Simulation summary

crystal	symmetry	system	method	remark	result
TiSi2NbC4	P3m1	neutral O interstitial, 32-atom cell	PBEsol	-	electronic density of states near the Fermi level (within about 0.4 eV) 0.181 states/eV per atom
Mn5Ni	P-62m	Al_Ni defect, 25% Al substitution	HSE06	-	electronic density of states near the Fermi level (within about 0.4 eV) 0.717 states/eV per atom
Zr2TiNbN4	P4mm	-	PBEsol	-	electronic density of states near the Fermi level (within about 0.4 eV) 0.377 states/eV per atom
Nb3V3Mo6Si4	P1	-	HSE06	-	cell volume per atom 14.4 Å^3/atom
Mg3TaPd4	P4/mmm	-	MACE-MPA-0 (machine-learned potential)	-	C44 68.70 GPa; ν (Hill average) 0.306; longitudinal acoustic velocity (polycrystalline average) 4.540 km/s; transverse elastic wave velocity in the polycrystal 2.402 km/s; Debye temperature from elastic wave velocities 315.8 K
V3C	Pmmn	(100) surface, 8.3 Å film	r²SCAN	-	electronic density of states near the Fermi level (within about 0.2 eV) 0.695 states/eV per atom; spin polarization near the Fermi level -15.26 %
Ca2PbI6	P-31m	V_Ca^{0} defect, 27 atoms/cell	HSE03	-	calculated widest band gap in the vicinity of the Fermi level 4.016 eV; highest spin moment of any atom 0.000 μB
LaScNiS3	P21/m	-	PBEsol+DMFT	-	maximum dynamically screened moment of a d shell in the paramagnetic state 0.141 μB; largest equal-time local magnetic moment of any d shell 0.984 μB
ScZrZn2	P4/mmm	(110) surface, 6.9 Å film	PET-OMAD-S (machine-learned potential)	-	surface energy per unit area 1.52 J m⁻²
Zr5MnSb2	I4/mcm	-	SevenNet-0 (machine-learned potential)	without LO-TO splitting	highest phonon wavenumber at q = 0 (without LO–TO splitting) 208 cm⁻¹
ScTiIrNi	F-43m	(110) surface, 4.4 Å film	PBEsol	-	workfunction 3.67 eV
Sr3Zr2PbO9	P-3m1	-	mBEEF	-	CBM effective mass 0.61 m_e
(0001)-oriented V3C2 surface	R-3c	d_slab = 6.8 Å	r²SCAN	-	average nearest-neighbor distance 1.954 Å; slab thickness between the outermost nuclei 6.324 Å; shortest nearest-neighbor distance 1.899 Å
(010)-oriented VMo3 surface	Immm	d_slab = 6.5 Å	LDA	doubtful	electronic density of states near the Fermi level (within about 0.2 eV) 1.207 states/eV per atom
Rh4CoNi4	I4/mmm	-	r²SCAN	doubtful: it includes the strain energy of another functional's geometry	E_f 0.02 eV per atom
TiZr2TaSe8	P2/m	-	vdW-DF2	-	cell volume per atom 26.8 Å^3/atom
(010)-oriented K2PbSn2Se4 surface	C2/m	d_slab = 4.2 Å	r²SCAN	-	calculated smallest direct gap 1.365 eV
TiNbCo16	C2/m	-	r²SCAN	doubtful	net spin moment 1.35 μB per atom
Ruddlesden-Popper Sr2TiO4	I4/mmm	Cd substituting for Sr, 1 in 10	HSE06	-	ΔE_sub 4.62 eV
VCuAl	-	(001) surface slab, thickness ≈ 8 Å, Ag substituted for the outermost Cu	HSE06	-	calculated bandgap energy 0.00 eV
In2SbAsS6Se2	P1	-	r²SCAN	doubtful: two programs disagree under PBEsol	CBM effective mass 0.94 m_e
CdZn2S2Te	P3m1	-	Stillinger-Weber (force field)	-	frequency of the lowest Γ-point optical mode (negative values denote imaginary frequencies) 66.64 cm⁻¹
HfTi3Al2	P-3m1	-	HSE06	-	electronic density of states near the Fermi level (within about 0.4 eV) 0.695 states/eV per atom; polycrystalline shear modulus in the Voigt-Reuss-Hill approximation 78.19 GPa; isotropic Young's modulus in the Voigt–Reuss–Hill (VRH) scheme 193.8 GPa; C11 231.9 GPa; C12 99.44 GPa; C13 54.85 GPa
UO2Br	Cmcm	ultrathin sheet, 1-layer	HSE06+D3(BJ)	-	IP 7.77 eV